First-principles data

- the gas-phase dissociative electron attachment e⁻ + n-C6H14 → CH3CH2CHCH2CH2CH3⁻ + H, parent molecule: hexane: r2SCAN-D4//ωB97X-D3(BJ) (remark: not checked against measurements) 0 K thermochemical limit for the reaction 4.07 eV
- gas-phase dissociative ionization e⁻ + InF3(py) → InF3 + pyridine⁺ + 2 e⁻, py: pyridine: r2SCAN-D4//ωB97X-D3(BJ) (remark: not checked against measurements) 0 K thermochemical limit for the reaction 10.42 eV